DFT results

tin telluride (SnTe) (Pnma); HSE06 + SOC; undoped Seebeck coefficient (c, 300 K): 636 μV/K; undoped Seebeck coefficient (c, 600 K): 371 μV/K; undoped Seebeck coefficient (c, 900 K): 257 μV/K
Ag2Li3Ge3 (Pn-3m); r2SCAN + SOC (remark: The undoped crystal's own electrons and holes change the coefficient by 10 μV/K or more up to 10²¹ per cm³ at 300 K, up to 10²¹ at 600 K and up to 10²¹ at 900 K, and the second set's often at heavier doping and lower temperature too. Those values, of which some even have their sign reversed, hang on the overlap, and on giving electrons and holes the same relaxation time. r2SCAN can close a real gap. HSE06 gives these bands no gap); undoped Seebeck coefficient (300 K): -22 μV/K; undoped Seebeck coefficient (600 K): -19 μV/K; undoped Seebeck coefficient (900 K): -19 μV/K
La3Si3Cl2 (C2/m); r2SCAN + SOC (remark: The undoped crystal's own electrons and holes change the coefficient by 10 μV/K or more up to 10²¹ per cm³ at 300 K, up to 10²¹ at 600 K and up to 10²¹ at 900 K, and the second set's often at heavier doping and lower temperature too. Those values, of which some even have their sign reversed, hang on the overlap, and on giving electrons and holes the same relaxation time. r2SCAN can close a real gap. HSE06 gives these bands no gap); undoped Seebeck coefficient (best conducting, 300 K): -14 μV/K; undoped Seebeck coefficient (best conducting, 600 K): -25 μV/K; undoped Seebeck coefficient (best conducting, 900 K): -33 μV/K; undoped Seebeck coefficient (second, 300 K): 27 μV/K; undoped Seebeck coefficient (second, 600 K): 13 μV/K; undoped Seebeck coefficient (second, 900 K): -17 μV/K
CuCaP (P63/mmc); HSE06 + SOC; undoped Seebeck coefficient (a, 300 K): 447 μV/K; undoped Seebeck coefficient (a, 600 K): 240 μV/K; undoped Seebeck coefficient (a, 900 K): 175 μV/K; undoped Seebeck coefficient (c, 300 K): -195 μV/K; undoped Seebeck coefficient (c, 600 K): -176 μV/K; undoped Seebeck coefficient (c, 900 K): -176 μV/K
ordered MgSnAs0.5P1.5 (C2); r2SCAN + SOC; undoped Seebeck coefficient (best conducting, 900 K): -300 μV/K; undoped Seebeck coefficient (second, 900 K): -418 μV/K; undoped Seebeck coefficient (third, 900 K): -472 μV/K
Bi2Sr4O (I4/mmm); r2SCAN + SOC (remark: The undoped crystal's own electrons and holes change the coefficient by 10 μV/K or more up to 10¹⁸ per cm³ at 900 K, and the second set's often at heavier doping and lower temperature too. Those values hang on the gap, and on giving electrons and holes the same relaxation time. r2SCAN usually makes a gap too narrow. HSE06 gives these bands a gap of 0.86 eV); undoped Seebeck coefficient (a, 600 K): -97 μV/K; undoped Seebeck coefficient (a, 900 K): -65 μV/K; undoped Seebeck coefficient (c, 600 K): 58 μV/K; undoped Seebeck coefficient (c, 900 K): 57 μV/K
GaCa6N5 (P63/mcm); r2SCAN + SOC (remark: The undoped crystal's own electrons and holes change the coefficient by 10 μV/K or more up to 10¹⁹ per cm³ at 900 K, and the second set's often at heavier doping and lower temperature too. Those values, of which some even have their sign reversed, hang on the gap, and on giving electrons and holes the same relaxation time. r2SCAN usually makes a gap too narrow. HSE06 gives these bands a gap of 1.63 eV); undoped Seebeck coefficient (a, 600 K): -796 μV/K; undoped Seebeck coefficient (a, 900 K): -553 μV/K; undoped Seebeck coefficient (c, 600 K): -892 μV/K; undoped Seebeck coefficient (c, 900 K): -601 μV/K
Ag3AsO4 (P-43n); HSE06 + SOC; undoped Seebeck coefficient (900 K): -536 μV/K